Q: What does HSE06 ΔSCF on r2SCAN+rVV10 geometries give for an O atom (in C9H21HfO3; bonded to C and Hf, and to Hf of the surface; one of 2 alike) of the adsorbed product of the step O-H* + Hf(OiPr)4 → O-Hf(OiPr)3* + iPrOH on hydroxyl-covered monoclinic HfO₂(1̄11) with OH densities of 2.3 nm⁻² (terminal) and 2.3 nm⁻² (bridging) (coverage 0.76 per nm²) (remark: not checked against measurements; the product may have lower forms)?
A: The core-level O 1s binding-energy shift (relative to O bonded to C and Hf in gaseous Hf(OiPr)4) is 0.26 eV.

Task: estimate the rev-vdW-DF2//r2SCAN+rVV10 result for the reaction [C2H6N]* + HfI4 → I* + [C2H6N]HfI3 at a full inhibitor layer of bis(dimethylamino)dimethylsilane (bound by SiMe2(NMe2)2 → SiC4H12N* + C2H6N*; 1.3 per nm²) on W(110) (clean surface) (1.48 nm² cell) (remark: not checked against measurements; an unconfirmed saddle).
Answer: apparent activation energy relative to the separated reactants 0.26 eV and activation energy from the adsorbed state 0.76 eV

Q: What does ωB97M-V//ωB97X-D3(BJ) give for SiCl₃⁻ loss from (SiCl₃)₂O⁻ to form SiCl₃O in the gas phase (parent molecule: hexachlorodisiloxane) (remark: not checked against measurements)?
A: The reaction energy for dissociation at 0 K is 3.65 eV.

Task: estimate the r2SCAN on HSE06 geometries result for a substitutional phosphorus impurity at the silicon site (PSi) in hafnon (hafnium silicate) (charge -2, spin 1/2, about C1 symmetry, nucleus: Si with 4 O at 1.66 to 1.75 Å and 1 P at 2.44 Å, 2.44 Å from the atom with the most spin) (remark: this charge is never the stable one).
Answer: atomic spin population (Voronoi partitioning) 0.038 electrons

Q: What does harmonic transition-state theory on optB88-vdW//rev-vdW-DF2 give for the reaction cyclo[C(CH2CH3)(SiH3)CHCHCHCH]* → cyclo[C(CH2CH3)(SiH2)CHCHCHCH]* + H* on Ni/Si-terminated NiSi(111) (remark: the same calculation in rev-vdW-DF2 missed its lab check on barriers; no saddle, as the path falls straight to the products)?
A: The lg(k_fwd/s⁻¹) at 200 °C is 10.3, the lg(k_fwd/s⁻¹) at 300 °C is 10.7, the lg(k_fwd/s⁻¹) at 400 °C is 11.0, the log10 of the reverse rate coefficient in s⁻¹ per surface site at 300 °C, for unit coverages of the reacting species is 4.2 and the base-10 logarithm of the reactive sticking coefficient at 300 °C is 0.0.

Q: What does r2SCAN + spin-orbit coupling give for LaCuPb intermetallic (space group P6₃/mmc) (r2SCAN structure)?
A: The areal ballistic conductance for transport normal to the (0001) plane is 0.0806 ×10¹⁵ S/m², the areal ballistic conductance for transport normal to the (101̄0) plane is 0.134 ×10¹⁵ S/m², the areal ballistic conductance for transport normal to the (112̄0) plane is 0.137 ×10¹⁵ S/m² and the areal ballistic conductance for transport normal to the (101̄1) plane is 0.126 ×10¹⁵ S/m².

Task: estimate the r2SCAN+rVV10 result for one NH3 molecule in fluorinated silicate glass (SiOF) containing 7 at.% F (Si₃₆F₈O₆₈ cell) (at one cell's bottleneck, in a ring of 8 Si and 8 O atoms, centred 1.71 Å from the nearest atom of the undisturbed glass, closest contact H to O 2.15 Å, at the transition state) (remark: the glass is a bond-switching model; a lower path may be missing).
Answer: highest harmonic normal-mode frequency of the gas species with the glass network fixed 3640 1/cm, 2nd highest harmonic frequency of the guest (host atoms fixed) 3590 1/cm, 3rd highest harmonic vibrational wavenumber of the guest in the rigid glass 3450 1/cm, 4th highest harmonic frequency of the guest (host atoms fixed) 1660 1/cm, 5th highest harmonic frequency of the guest (host atoms fixed) 1650 1/cm and 6th highest harmonic frequency of the guest (host atoms fixed) 1100 1/cm

Task: estimate the r2SCAN result for an aluminum self-interstitial (Alᵢ) in Al₃V (vanadium trialuminide) (space group I4/mmm) (D022 structure) (remark: this method missed its lab check on diffusion in compounds; uses lower magnetic states in which it wasn't relaxed).
Answer: migration barrier in the basal plane 0.89 eV and activation energy for diffusion in the basal plane (formation + migration), stoichiometric crystal at 300 °C 6.02 eV

Q: What does r2SCAN+rVV10 give for one Ta atom on free-standing monolayer 1H-MoS2 with two S vacancies, one in each face and as close as they can be (at the transition state for passing through)?
A: The perpendicular distance from the mid-plane of the sheet is 0.00 angstrom, the Bader effective charge of Ta, positive for electron loss is 0.84 e, the local magnetic moment on the Ta atom from Hirshfeld partitioning is 0.42 μ_B, the total spin moment M_tot is 1 μ_B, the nearest-neighbour Ta–Mo distance is 2.36 angstrom and the nearest-neighbour Ta–S distance is 2.62 angstrom.

Q: What does rev-vdW-DF2 give for AlCl-covered Al/Rh-terminated RhAl(110) (1.01 nm² cell)?
A: The work function at an adsorbate density of 1.0 nm⁻² is 5.36 eV, the Bader net charge per adsorbed species (mean) at 1.0/nm² is 0.92 e, the work function at an adsorbate density of 3.0 nm⁻² is 5.72 eV, the Bader net charge per adsorbed species (mean) at 3.0/nm² is 0.93 e, the work function at an adsorbate density of 4.0 nm⁻² is 5.75 eV and the Bader net charge per adsorbed species (mean) at 4.0/nm² is 0.96 e.

Q: What does PBE0-D3(BJ) give for gaseous Ta(NtBu)H3?
A: The R(Ta-N), central atom-ligand is 1.732 angstrom, the R(Ta-H), central atom-ligand is 1.781 angstrom, the IAO atomic charge at the Ta center is 1.15 e and the QTAIM atomic charge q(Ta) at the central atom is 2.23 e.

Task: estimate the PBEsol ΔSCF on r2SCAN+rVV10 geometries result for an N atom (in C12H33HfN4; bonded to 2 C and Hf; one of 3 alike) of reacted Hf(NEtMe)4 (turned into C12H33HfN4 (with H from the slab, on O)) on a-Al₂O₃ functionalized with OH at 7.2 groups/nm² (coverage 0.45 per nm²) (remark: not checked against measurements; one small patch, and a learned potential made the glass; the surface is metastable, as it has a lower form; other products may be lower).
Answer: N 1s binding energy shift vs. N bound to 2 C and Hf in gaseous TEMAH 0.11 eV

Q: What does r2SCAN give for an O atom (bonded to 1 In, 1 Ga and 1 Zn; 3.18 Å from the defect) at an O vacancy holding two H (charge 0; as two H on metals; the missing O was bonded to 3 In and 1 Ga; nearest metals Ga at 1.9 Å, In at 2.3 Å, In at 2.4 Å, In at 2.8 Å and In at 3.6 Å) in amorphous InGaZnO4 of low density (5.53 g/cm³) (remark: such values missed their lab check; a learned potential made the glass; includes a lasting rearrangement of the glass)?
A: The ¹⁷O quadrupolar coupling constant C_Q is 4.11 MHz and the EFG tensor asymmetry is 0.58.

Task: estimate the r2SCAN+rVV10//rev-vdW-DF2 result for SiF4 adsorbed on Si-terminated ZrSi2(021) (axes c < a < b) (remark: the same calculation in rev-vdW-DF2 missed its lab check).
Answer: E_ad (negative = bound) -0.25 eV and formation energy referenced to gas-phase HF, SiH₄ and H₂ -5.78 eV

Q: What does r2SCAN + Landauer transport give for the fcc Cu(111) / Hf-terminated CuAl2-type Hf2Si(110) junction (listed from the bottom up, matched at 13:3 surface cells, strained by up to 0.9%, each crystal's close-packed rows turned from the last one's by 11°) (remark: this method missed its lab check on sharp joins of pure metals; an idealized interface; it has moments that may be an artifact)?
A: The resistance–area product (RA) is 3.80 fΩ m², the average probability that an electron coming from the lower Cu is reflected is 85.0 %, the mean reflection probability, electrons incident from upper Hf₂Si is 42.1 % and the areal Landauer conductance is 0.1671 ×10¹⁵ S/m².

Task: estimate the r2SCAN with HSE06 band edges + a hydrogenic model with r2SCAN's band mass result for interstitial Si in cubic SrTiO3 (space group Pm-3m) (in the growth that favours it most, with chemical potentials relative to the elements of -0.34 eV for Si) (remark: a lower state may be missing; not checked against measurements).
Answer: formation energy at the VBM for charge state +3 -4.80 eV, formation energy at the VBM for charge state +2 -1.48 eV, formation energy at the VBM for charge state +1 1.85 eV and formation energy at the VBM for charge state 0 5.18 eV